The band of the rock of CH3 bonded to Si (mixed with the antisymmetric Si-C stretch of CH3 bonded to Si; the 2nd highest in wavenumber of 3 such; 2 modes per cell) at the reacting site after the step Si-H* + SiMe3(NMe2) → Si-SiMe3* + HNMe2 on dimerized Si(100) slab (2×1 reconstruction, one terminal H per dimer atom) (in-plane cell area of 1.2 nm²) was studied in DFT (PBEsol) (remark: not checked against measurements; the product may have lower forms), where its infrared intensity per cell for polarization perpendicular to the surface equals 2.1 km/mol.
Within rev-vdW-DF2, the band of the O-H stretch of OH bonded to Mo and Zn (one mode per cell) at the reacting site after the step O-H* + MoO2Cl2 → O-MoO2Cl* + HCl on hydroxylated wurtzite ZnO(0001), with 5.6 bridging OH per nm² (1.1 nm² cell) (remark: not checked against measurements; the slab has an unscreened polarization field; the product may have lower forms) is found to have an infrared intensity per cell for polarization perpendicular to the surface of 0.2 km/mol.
The band of the umbrella of CH3 bonded to O (2 modes per cell) at the reacting site after the step O-H* + SiPh(OMe)3 → O-SiPh(OMe)2* + MeOH on amorphous SiO₂ with a surface OH density of 4.1 nm⁻² (in-plane cell area of 1.5 nm²) was studied in r2SCAN+rVV10 (remark: not checked against measurements; one small patch, and a learned potential made the glass; the product may have lower forms), where its infrared intensity per cell for polarization perpendicular to the surface equals 0.5 km/mol.
Within r2SCAN+rVV10, the band of the antisymmetric Mo-F stretch of F bonded to Mo (mixed with the bend of OH bonded to two Al; the higher in wavenumber of 2 such; one mode per cell) at the reacting site after the step O-H* + MoF6 → O-MoF5* + HF on hydroxylated α-Al2O3(0001), with 15.3 bridging OH per nm² (1.4 nm² cell) (remark: not checked against measurements; the product may have lower forms; less sure, as it couples to atoms that were held) is found to have an infrared intensity per cell for polarization perpendicular to the surface of 48 km/mol.
Within rev-vdW-DF2, the band of the N-H stretch of hydrogen-bonded NH2 bonded to Mo and Si (one mode per cell) at the reacting site after the step Mo(CO)6 → Mo(CO)5* + CO on β-Si₃N₄(0001) functionalized with NH₂ at 6.0/nm² and NH at 6.0/nm² (in-plane cell area of 1.5 nm²) (remark: not checked against measurements; the product may have lower forms) is found to have an infrared intensity per cell for polarization perpendicular to the surface of 44 km/mol.
Within DFT (PBEsol), the band of the antisymmetric Hf-O stretch of O bonded to three Hf (mixed with the bend of OH bonded to three Hf; skeletal bend at Hf bonded to six O; the highest in wavenumber of 3 such; one mode per cell) at the reacting site after the step O-H* + HfCl4 → O-HfCl3* + HCl on hydroxylated monoclinic HfO₂(001) (bridging OH density 7.6 nm⁻²) (in-plane cell area of 1.1 nm²) (remark: not checked against measurements; the product may have lower forms; rough, from few k-points) is found to have an IIR per cell (in-plane, x + y) of 28 km/mol.
Within DFT (PBEsol), the band of the antisymmetric Hf-Cl stretch of Cl bonded to Hf (one mode per cell) at the reacting site after the step O-H* + HfCl4 → O-HfCl3* + HCl on Ge(100)-(2×1) with coadsorbed OH and H (one pair per dimer, all OH along one edge of the dimer row) (in-plane cell area of 1.3 nm²) (remark: not checked against measurements; the product may have lower forms; rough, from few k-points) is found to have an IIR per cell (in-plane, x + y) of 100 km/mol.
Within r2SCAN+rVV10, the band of the rock of CH3 bonded to Si (the highest in wavenumber of 3 such; 3 modes per cell) at the reacting site after the step N-H* + SiMe3(NMe2) → N-SiMe3* + HNMe2 on AlN(101̄0) passivated with one NH₂ group on every outermost Al and one H atom on every outermost N (in-plane cell area of 0.9 nm²) (remark: not checked against measurements; the product may have lower forms) is found to have an infrared intensity per cell for polarization perpendicular to the surface of 13 km/mol.